According to TASK, H interstitial near the Ge(001) interface with GeO2 (0.3 Å into the amorphous GeO2 from interface 1, bonded to 1 O at charge +1, bonded to 1 Ge at charge -1) (remark: one site in one model; includes a wider rearrangement of the stack; the H stays a proton, with its electrons on the stack's own atoms; not converged with the cell's size; the same calculation in HSE06 missed its lab check) has an effective correlation energy U_eff at charge state 0 of -2.57 eV.
At the DFT-r2SCAN level, a Zn atom (bonded to 4 O; 3.80 Å from the defect) at an O vacancy (charge 0; the missing O was bonded to 1 Ga and 2 Zn; nearest metals Zn at 1.3 Å, Ga at 1.6 Å, Zn at 1.7 Å, Zn at 3.4 Å and Ga at 3.5 Å) in gallium zinc oxide (amorphous, 1 Ga per 2 Zn) (remark: such values missed their lab check; a learned potential made the glass) shows a C_Q(⁶⁷Zn) of 23.7 MHz and a η (EFG) of 0.54.
At the PBE0-D3(BJ)/SMD//B3LYP-D4 level, the transformation of CH3C(O)OOH plus Si(OH)2(CH3)(OSiH3) into CH3COOH plus Si(OH)2(OCH3)(OSiH3) under aqueous conditions (undissociated molecules at 1 mol/L in pure water, no explicit solvent) (remark: checked against only a few measurements) shows a ΔG_rxn at 25 °C of -321.6 kJ mol⁻¹.
At the optB88-vdW on rev-vdW-DF2 geometries level, an ordered monolayer of the alcohol C10H5F17O (R-OH → RO* + H*, R = 1H,1H,2H,2H-perfluorodecyl, H* on a surface anion) on adsorbate-free monoclinic ZrO2(001) surface (1.86 molecules per nm², 1 per cell) (remark: not checked against measurements; the surface may rebuild to a lower form; the reference surface relaxed to a lower form) shows an energy change per molecule on reaction of the gas with the uncoated surface (negative if energy is released) of -3.39 eV.
According to DFT-r2SCAN, Zn_Si-C_i in diamond cubic Si (space group Fd-3m) (net spin 1 μB at charge +1 and 0 μB at charge 0) (remark: it has rearranged away from the named sites; the same atoms are lower as another defect; such values missed their lab check) has a luminescence band width at 0 K for capture of an electron by the defect with charge +1 of 0.11 eV.
At the r2SCAN+rVV10 on rev-vdW-DF2 geometries level, an ordered monolayer of the carboxylic acid C11H5F17O2 (R-COOH → RCOO* + H*, R = 1H,1H,2H,2H-perfluorodecyl, H* on a surface anion) on bare tetragonal SrTiO3(001), SrO-ended (2.2 molecules per nm², 2 per cell) (remark: this kind of calculation missed its lab check; such changes were mostly too negative) shows a ΔWF upon coating (vacuum-level offset, band bending not included) of 1.74 eV.
According to optB86b-vdW on r2SCAN geometries, vacancy-assisted osmium migration in TiB2 (space group P6/mmm) (on Ti's site, paired with a vacancy of Ti) (remark: the same calculation in r2SCAN missed its lab check; may not be converged with the cell's size) has an activation energy of diffusion at a fixed vacancy concentration of 4.93 eV.
According to DFT-r2SCAN, interstitial H in amorphous In-Sn-Zn oxide (In:Sn:Zn = 1:1:1) (charge -1, with H bonded to Zn at 1.64 Å, Sn at 1.80 Å, and 2.41 Å from the nearest O) (remark: a learned potential made the glass; this method's wavenumbers just missed their lab check) has a highest harmonic wavenumber of H of 1795 cm-1 and a H Bader charge of -0.43 e.
At the HISS level, the point defect Na_Ca in alpha-CaF2 (net spin 2 μB at charge +1 and 1 μB at charge 0) (remark: the carrier changes its orbital on the way; from an extrapolated curve; such barriers missed their lab check, and real ones can be far lower) shows a classical barrier to hole trapping by the defect in charge state 0, from configuration-coordinate curves of 0.24 eV and an activation barrier for capture of a hole at charge 0, Marcus model of 0.29 eV.
At the DFT-r2SCAN level, a threefold-coordinated Si atom with one dangling bond and three Si neighbours, near the interface between HfSiO4 and Si(001) (0.5 Å into the Si from interface 2, the lower (001) face of Si against HfSiO4, total charge 0, reaction: Si• + HF → Si-F + H) (remark: one path at one site in one model; not checked against measurements) shows a reaction energy from isolated reactants to isolated products of 0.22 eV.
At the LAK on r2SCAN geometries level, an O atom (bonded to 1 In, 1 Ga and 1 Zn; 2.93 Å from the defect) at an O vacancy holding one H (charge +1; as H on metal; the missing O was bonded to 1 In and 2 Zn; nearest metals Zn at 1.9 Å, Zn at 2.0 Å, In at 2.1 Å, In at 3.3 Å and Ga at 3.4 Å) in amorphous multicomponent oxide with In, Ga and Zn cations in a mole ratio of 3:1:2 (remark: such values missed their lab check; a learned potential made the glass; the sign means little, as η is near 1) shows an oxygen-17 quadrupolar coupling C_Q of 3.66 MHz.
According to PBEsol ΔSCF on HSE06 geometries, a Si atom (bonded to 1 H at 1.47 Å, 2 O at 1.61 to 1.62 Å and 1 N at 1.72 Å; 1.9 Å from the defect's centre; 4.6 Å into the amorphous Si4O5N2 from the other interface) at an O vacancy (charge +1; spin moment 1 μB; 4.7 Å into the amorphous Si4O5N2 from the interface) in a stack of Si4O5N2 on Si(001) (remark: atoms' shifts narrowly missed their lab check; one small model of the interface; atoms move off their sites; a bond of the stack has broken; the frozen core made Si's shifts 12% too large in test molecules; includes this model's interface dipole) has a ΔE_init(Si 2p) relative to the mean binding energy inside the defect-free Si of 1.03 eV and a contribution of final-state effects to ΔE_B(Si 2p), measured from the mean E_B inside the Si without the defect of 2.06 eV.